Simulation summary

- stack of Al2O3 on Al0.25Ga0.75N(0001), IF1, Al0.25Ga0.75N(0001) Ga-face/Al2O3: DFT-HSE06 (remark: one small model of the interface; this method missed its lab check) ΔE_V = E_V(Al0.25Ga0.75N) − E_V(a-Al2O3) 0.23 eV, electron barrier height from the Al0.25Ga0.75N CBM to the amorphous Al2O3 CBM 1.50 eV
- stack of orthorhombic Hf0.5Zr0.5O2(100) on amorphous Al2O3, interface ID: 1: DFT-r2SCAN (remark: one small model of the interface; the same calculation in HSE06 missed its lab check) valence band offset (VBM of orthorhombic Hf0.5Zr0.5O2 less that of amorphous Al2O3) -0.42 eV, conduction band offset (CBM of amorphous Al2O3 less that of orthorhombic Hf0.5Zr0.5O2) 0.34 eV
- a stack of Al-doped HfO2/SiO2 on Si(001), interface 2, the first interface of SiO2 with HfO2: TASK (remark: one small model of the interface; the same calculation in HSE06 missed its lab check) VBM of a-SiO2 referenced to the VBM of a-HfO2 -0.27 eV, conduction band edge offset between amorphous SiO2 and amorphous HfO2 (positive when the SiO2 edge is lower) -2.91 eV
- monolayer BN on a polar monolayer of CuInP2Se6, √7×√7 on 1×1 cells, rotated by 19°, the polar layer strained to fit, the polar layer's dipole away from BN, which lies on its side without the Cu: rev-vdW-DF2 (remark: not checked against measurements) valence-band offset ΔE_v (BN minus polar layer) -0.102 eV, valence band edge E_v of BN referenced to the vacuum level beneath the polar layer -5.876 eV